First-principles data

Within DFT (r2SCAN), intermetallic Ca3NiZn [C2/m, No. 12] is found to have an enthalpy of formation of -0.09 eV per atom.
Within r2SCAN+rVV10, intermetallic SrCa3Ni [P-1, No. 2] is found to have an enthalpy of formation of 0.00 eV per atom.
Within DFT (r2SCAN), the silver fluoride Ag3F2 [I4/mmm, No. 139] is found to have an enthalpy of formation of -0.94 eV per atom.
the aluminum protactinium vanadium oxide AlPaVO6 [P312, No. 149] was studied in DFT (r2SCAN), where its enthalpy of formation equals -3.27 eV per atom.